1. K2PdBrCl3 in Amm2: revPBE ΔH_mix relative to K2PdCl4 (P4/mmm) and K2PdBr4 (P4/mmm) 0.452 meV atom⁻¹